r2SCAN with HSE06 band edges predicts that 6H-SiC(000-1) contacted by Ti2N (remark: this method failed its lab check) has an electron injection barrier of 1.23 eV and a hole injection barrier of 1.68 eV.
r2SCAN+rVV10 gives Pm-3m HfRu(100) on R-3m AgInO2(01-12) a minimum interfacial distance of 1.95 Å and an interface dipole of 0.00 eV.
r2SCAN gives AlAs(001) contacted by PdCu3 an interfacial energy of 0.63 J m-2.
r2SCAN+rVV10 predicts that an InSe/WSe2 van der Waals heterostructure has a binding energy Eb of 14.25 meV/Å^2, an interlayer separation of 3.533 Å and an interface dipole of 0.043 eV.
r2SCAN+rVV10 gives Pm-3m RuAl(100) on Fm-3m SnTe(100) (remark: this method failed a lab check: work of separation) a work of interfacial separation of 3.38 J m-2.
r2SCAN+rVV10 gives a film of cubic BeTe(110) on orthorhombic CaSc2O4(001) a work of interfacial separation of 0.80 J m-2, a minimum interfacial distance of 1.50 Å and an interface dipole of 1.52 eV.
HSE06 with r2SCAN's spin-orbit shift gives a ZrSSe/MoSi2N4 van der Waals heterostructure a calculated bandgap of the bottom layer of 2.396 eV and a calculated bandgap of the top layer of 1.376 eV.
HSE06 gives Zr in place of Ni at the interface of NiSi2(111) on Si(111), type A (1.95×10¹⁴ per cm²) (remark: another sort of site lies lower; an idealized interface; the same calculation in r2SCAN failed its lab check) a ΔE_seg (NiSi2 bulk → interface) of -0.66 eV and a ΔΦBn (doped − undoped) of -0.44 eV.
r2SCAN+rVV10 gives a film of cubic TbZn(100) on monoclinic Ag2ZnSiO4(010) (remark: this method failed a lab check: work of separation) a work of interfacial separation of 3.94 J m-2.
r2SCAN+rVV10 gives a film of cubic NiSi2(111) on monoclinic MgV2O6(001) a minimum interfacial distance of 1.72 Å and an interface dipole of -0.02 eV.
r2SCAN+rVV10 with HSE06 band edges predicts that TiSi2(111) [Fddd]/rhombohedral CaPdF6(01-12) (remark: this method failed a lab check: a barrier's change between two metals on one substrate) has an electron injection barrier of 1.05 eV and a hole injection barrier of 3.39 eV.
HSE06 + SOC gives the In0.125Ga0.875Sb/Zn0.625Cd0.375S0.25Te0.75 heterojunction, pseudomorphic on GaSb(110) a VBO (first layer relative to the second layer) of 0.922 eV, a calculated bandgap of the first layer of 0.470 eV and a calculated bandgap of the second layer of 1.411 eV.
r2SCAN+rVV10 gives a film of tetragonal HfH2(101) on cubic InAs(110) (remark: this method failed a lab check: work of separation) a work of interfacial separation of 1.26 J m-2.
r2SCAN predicts that Ge(111) contacted by YCu2 has an interfacial energy of -1.25 J m-2.
a dielectric-dependent hybrid + SOC gives the La0.5Bi0.5InO3/Ba0.5Sr0.5HfO3 heterojunction, pseudomorphic on Ba0.5Sr0.5HfO3(001) a VBO (first layer relative to the second layer) of 1.097 eV, a calculated bandgap of the first layer of 3.975 eV and a calculated bandgap of the second layer of 6.000 eV.
r2SCAN+rVV10 with HSE06 band edges gives tetragonal SnF4(001)/tetragonal K2MgH4(001) a VBO (film relative to the substrate) of -5.13 eV and a CBO (film relative to the substrate) of -4.19 eV.
r2SCAN with HSE06 band edges predicts that BAs(001) contacted by IrGa (remark: this method failed its lab check) has an electron injection barrier of 1.41 eV and a hole injection barrier of 0.35 eV.
r2SCAN+rVV10 gives the Pt3Sn(111)/C40-type TaSi2(10−11) interface an interface spacing of 1.61 Å.
dielectric-dependent PBE0 gives amorphous Ba0.8Zr0.2O1.2/InGaAs2 (remark: a learned potential made the glass; this method failed its lab check) a calculated insulator bandgap Eg of 4.205 eV.
r2SCAN with HSE06's opening gives a-SiO2/largely crystalline HfO2 with a mixed PrO_x–GdO_x layer (75% Pr, 25% Gd) (remark: a learned potential made the glass; 4f levels left out) a calculated bandgap (slab calculation) of 5.091 eV.
r2SCAN+rVV10 predicts that InSe on MoSi2N4 has a binding energy Eb of 15.45 meV/Å^2, an interlayer separation of 3.382 Å and an interface dipole of 0.119 eV.
r2SCAN+rVV10 with HSE06 band edges gives ML SnS on a Cu(100) electrode (remark: this method failed a lab check: a barrier's change between two contacts, against spectra) an electron injection barrier of 0.76 eV and a hole injection barrier of 1.378 eV.
dielectric-dependent PBE0 gives amorphous Al0.6Y0.4O1.5/3C-SiC (remark: a learned potential made the glass; this method failed its lab check) a calculated insulator bandgap Eg of 6.636 eV.
r2SCAN+rVV10 with HSE06 band edges predicts that the Fe(110)/rhombohedral trifluoride-type AlF3(10−10) interface has an electron injection barrier of 3.80 eV.